Computed values

formula	functional	remark	result
NbN (100) (Fm-3m) covered by NbAs (001) (I4₁md)	r²SCAN+rVV10	the work of separation and contact potential missed their lab checks	work of separation W_sep 1.28 J/m2
F-43m TmNiSb(110) on Pn-3m Cu2O(110)	r²SCAN+rVV10	-	work of separation W_sep 2.28 J/m2; interfacial dipole shift 0.03 eV